## orthorhombic InB7N8 (Imm2, No. 44)
optB88-vdW results
DOS within ~0.4 eV of E_F: 0.040 states/eV per atom